Calculated properties

formula  symmetry  method  B0 [GPa]
Sr2CoNbO6  Fm-3m  PET-OMat-S (machine-learned potential)  155